## GaIr₃La₄ (Pmm2), under 3 GPa
GGA-PBEsol results
calculated band gap: 0.00 eV

## AgCuPd₆Ca₈ (Fmm2), ε_biax = -4.5% in the (100) plane
r²SCAN results
calculated band gap: 0.00 eV

## SnAlPt₂Ca (P4/nmm), +2% uniaxial strain parallel to [110]
GGA-PBEsol results
calculated band gap: 0.00 eV

## WSn2S3Te2Se (Cm)
rev-vdW-DF2 results
calculated band gap: 0.00 eV

## InGa₅AsBi₅ (P3m1), fixed InGa₅AsSb₅ cell
GGA-PBEsol results
calculated band gap: 0.00 eV

## La₂MgSiO₆ (R3̄), ε_biax = -2.4% in the (0001) plane
r²SCAN results
calculated band gap: 4.25 eV

## C₂₈H₃₂CdO₉ (C2), under 3 GPa
r2SCAN+rVV10 results
calculated band gap: 2.84 eV

## PbGe₂Cl₆ (C2/m)
PBE0 results
calculated band gap: 4.36 eV